DFT results

In experiments on ZnSe (F-43m), the band gap is 2.6 eV (cubic). GW (G₀W₀@r2SCAN) gives zinc-blende ZnSe (space group F-43m) a computed largest energy gap near the Fermi level of 2.409 eV and a computed highest occupied to lowest unoccupied eigenvalue gap of 2.409 eV.
r2SCAN+rVV10 gives substitutional sulfur on the chlorine site (site 3 of 3) in ReCl3 (space group #166) (1 out of 18) a computed largest energy gap near the Fermi level of 0.580 eV and a computed highest occupied to lowest unoccupied eigenvalue gap of 0.580 eV.
SOGGA11-X gives substitutional cadmium on the copper site in 2H-CuAlO2 (1 out of 8) a computed largest energy gap near the Fermi level of 1.873 eV, a M_tot per cell of 1 μB and a maximum spin magnetic moment on a single atom of 0.210 μB.
HSE06 gives a nanosheet of Mg2SeI2 a computed largest energy gap near the Fermi level of 3.502 eV and a computed highest occupied to lowest unoccupied eigenvalue gap of 3.502 eV.
PBEsol gives substitutional indium on the tin site in Cd2HfSnO6 (space group #146) (1 out of 4) (remark: doubtful: the moment doesn't fit the electron count, so bands are partly filled on this k-mesh) a computed largest energy gap near the Fermi level of 1.948 eV and a computed highest occupied to lowest unoccupied eigenvalue gap of 0.000 eV.
Experiment gives Ta2O5 (phase not stated) a band gap of 4.0 eV (n-type). r2SCAN+rVV10 gives B-Ta2O5 (space group C2/c) a computed largest energy gap near the Fermi level of 3.702 eV and a computed highest occupied to lowest unoccupied eigenvalue gap of 3.702 eV.
HSEsol predicts that MoSTe (space group P63mc) has a computed largest energy gap near the Fermi level of 0.891 eV and a computed highest occupied to lowest unoccupied eigenvalue gap of 0.891 eV.
DD-r2SCANH gives Al3PAsSb (space group #1) a computed largest energy gap near the Fermi level of 1.534 eV and a computed highest occupied to lowest unoccupied eigenvalue gap of 1.534 eV.